Computed values

Formula  Functional  Conduction-band density-of-states effective mass [mₑ]  Effective density of states for electrons at T = 300 K [per cm³]  gap to the next-higher conduction band [eV]  Effective mass of a hole (m*h) [mₑ]  Valence-band density-of-states effective mass [mₑ]  300 K effective density of valence-band states NV [per cm³]  lab value
baddeleyite-type TiO₂  r²SCAN  6.1  3.8e+20  0.00  1.6  2.9  1.2e+20  TiO2 (anatase, I41/amd): hole mass = 0.8 m_e (298 K)